zinc blende AlN with Li on 2.08% of the cation sites and Hf on 4.17% of the cation sites, stress-free, one quasi-random Al45Hf2LiN48 cell; HSE06 on r2SCAN+rVV10 geometries (remark: not checked against measurements); ΔE_v relative to wurtzite (anion alignment): 0.07 eV; E_CBM − E_CBM(wurtzite), aligned at the anions: -1.49 eV
Ti_Si substitution at the CSL Σ5 (310)[001] symmetric tilt boundary in CaF2-structured NiSi₂, one segregated atom for every 0.92 nm² of boundary; RPBE (remark: not checked against measurements; the solute relaxes over 1 Å off that site); minimum segregation energy over all sites, relative to a substitutional site in bulk NiSi₂ (negative if bound): -0.74 eV
N₃Ta₄ (I4/mmm, no. 139), diffusion of interstitial C, kick-out of N by C, fastest direction, within the (001) plane; r2SCAN+rVV10 + harmonic transition-state theory on rescaled r2SCAN geometries and vibrations (remark: not checked against measurements; a lower path may have been missed); log₁₀[D(100 °C)/(m² s⁻¹)]: -63.4; log₁₀[D(400 °C)/(m² s⁻¹)]: -37.4; log₁₀[D(800 °C)/(m² s⁻¹)]: -25.4; Arrhenius activation energy E_a of diffusion at 400 °C: 4.31 eV; log₁₀[D₀/(m² s⁻¹)] at 400 °C: -5.2
beta-gallium oxide (C2/m, no. 12), Be-on-Ga substitution paired with an In-on-Ga substitution, charge 0, spin 1/2, on the Ga site with 4 O at a mean 1.84 Å and the Ga site with 6 O at a mean 2.00 Å, about C1 symmetry, nucleus: Be with 4 O at 1.61 to 1.84 Å, part of the defect, 1.84 Å from the atom with the most spin; HSE06 hybrid DFT; local p-channel spin population (PAW-sphere projection): -0.005 electrons
β-Si3N4 (P63/m), O on N's site next to a vacancy of N, on the N site with 3 Si neighbours at a mean 1.73 Å and the N site with 3 Si neighbours at a mean 1.74 Å, net spin 0 μB at charge 0 and 1 μB at charge -1, in a metastable form at charge -1; HISS (remark: such barriers missed their lab check, and real ones can be far lower); Marcus electron-capture barrier, q = 0: 0.05 eV
C (Fd-3m), Co on C's site, charge +1; r2SCAN meta-GGA (remark: such values missed their lab check; one k-point can split like atoms by about 0.3 eV); C 1s binding-energy shift from the defect-free crystal in the initial-state approximation (average of 4 atoms 1.7 Å from the defect center): 0.60 eV; C 1s binding-energy shift from the defect-free crystal in the initial-state approximation (average of 5 atoms 2.5 Å from the defect center): 0.89 eV; C 1s binding-energy shift from the defect-free crystal in the initial-state approximation (average of 6 atoms 2.6 Å from the defect center): 0.89 eV
the transition state of the gas-phase protolysis SiF3OCH3 + CH3OH → SiF2(OCH3)2 + HF, singlet path; ωB97X-D3(BJ); length of the developing hydrogen–fluorine bond: 1.21 Å; Mayer bond order of the forming H-F bond: 0.41
hexagonal La2O3 (P-3m1), Cu on La's site, charge -1, spin 1/2, about Cs symmetry, nucleus: La with 7 O at 2.35 to 2.77 Å, 3.31 Å from the atom with the most spin, mean of 2 alike; PBEsol on HSE06 geometries; spin density integrated over the atom's Voronoi cell: 0.000 electrons
the transition state of the gas-phase ligand exchange MoCp2Cl2 + Al(CH3)3 → Mo(CH3)Cp2Cl + Al(CH3)2Cl, singlet path; ωB97X-D3(BJ) (remark: spin-contaminated); breaking Mo–Cl bond length: 3.85 Å; Mayer bond index of the breaking Mo···Cl bond: 0.05; breaking Al–C bond length: 2.00 Å; Mayer bond index of the breaking Al···C bond: 0.98; length of the developing molybdenum–carbon bond: 4.49 Å; Mayer bond order of the forming Mo-C bond: 0.00
RhSi (Pnma), Au migration by the vacancy mechanism, on Rh's site, paired with a vacancy of Rh, axes b < a < c; RPBE on r2SCAN geometries (remark: not checked against measurements; an upper bound; activation energies built on it missed their lab check); migration barrier E_m (∥ [010]): 2.80 eV; upper bound on E_m for in-plane migration in (001): 2.93 eV; E_saddle,max (solute hops) − E_min (solute–vacancy pair): 2.35 eV
ZnTe (F-43m), Mg on Zn's site, neutral, 1e20 defects/cm³; r2SCAN + T-matrix and Boltzmann transport (remark: this method missed its lab check; the change in the bonds probably reaches beyond the atoms calculated); relative reduction in κ_ph (300 K): 10 %; excess thermal resistivity at 300 K: 6.2 m K/kW
HfZrO₄ (HZO) (P2₁, no. 4), interstitial Co, alloy with an ordered atomic arrangement; r2SCAN meta-GGA (remark: this charge state isn't settled); QTAIM charge of the Co atom with the defect in the +5 charge state: 1.55 e; QTAIM charge of the Co atom with the defect in the +4 charge state: 1.52 e; QTAIM charge of the Co atom with the defect in the +2 charge state: 1.07 e
amorphous In-Ga-Zn-O (In:Ga:Zn = 3:2:1), Ga atom (bonded to 5 O; 3.37 Å from the defect) at interstitial H (charge -1; as H on metal; nearest metals In at 1.8 Å, In at 2.2 Å, Zn at 2.8 Å, In at 3.2 Å and Ga at 3.4 Å); HSE06 on r2SCAN geometries (remark: such values missed their lab check; a learned potential made the glass; usually not the lowest form at this charge); C_Q(⁷¹Ga): 23.5 MHz
reaction 9 Cu(hfac)(vtms)(g) + 67 [Al(CH3)2Cl]2(g) + 117/2 H2(g) → Cu9Al4(s) + 63 AlH(CH3)2(g) + 67 Al(CH3)Cl2(g) + 9 vtms(g) + 18 C2H2(g) + 18 CO(g) + 66 CH3(g) + 54 HF(g), hfac: hexafluoroacetylacetonate, vtms: vinyltrimethylsilane, SiC5H12; ωB97M(2) with measured sublimation enthalpies and rev-vdW-DF2's formation energy of the solid (remark: the same calculation in ωB97M-V missed its lab check); enthalpy change of the reaction at 298 K: 265.85 eV
SiH2I2 adsorbed on Si-terminated C54-TiSi2(111) precovered with 10.3 CH3 per nm², 1.36 nm² cell; rev-vdW-DF2 (remark: the surface itself rearranges; the layer rearranges into a lower form than its reference; the layer has a lower arrangement that the search missed; may include a further rebuilding of the surface); net QTAIM charge on the adsorbate: 0.02 e; change in work function due to adsorption: -0.08 eV; wavenumber of the stiffest harmonic adsorbate mode: 2201 1/cm
a free-standing (101) film of 6 cation layers cut from anatase (I41/amd) TiO2, 2×1 cell, bare, doped with 1 Ta for Ti and 1 N for O per 39 Å² cell, dopants in the second cation layer; r2SCAN+rVV10 (remark: not checked against measurements; the k-mesh can miss a band edge); ionization energy of the surface near the dopants: 7.70 eV; ionization energy I of the face farther from the dopants: 7.42 eV; electron affinity of the surface near the dopants: 5.34 eV; electron affinity (EA) at the face farther from the dopants: 5.05 eV; theoretical band-gap energy (counting any surface states): 2.37 eV